Simulation summary

With RPBE//rev-vdW-DF2, we obtain for the reaction H<sub>2</sub>O* → OH* + H* on Ru(10-15) precovered with 1.2 DMBD per nm² (1.69 nm² cell, dmbd: 2,3-dimethylbutadiene) an E<sub>a</sub> from the adsorbed reactant of 0.63 eV and a reverse E<sub>a</sub> relative to isolated adsorbed products of 1.54 eV.
With RPBE//rev-vdW-DF2, we obtain for the surface reaction HCOOH_ads → HCOO_ads + H_ads on Mo(110) with 6.2 × 10¹⁴ cm⁻² of preadsorbed O (surface cell area 1.12 nm²) (remark: the barrier may be too high, as the path starts above the reactants' lowest state) an E<sub>a</sub> from the adsorbed reactant of 0.30 eV.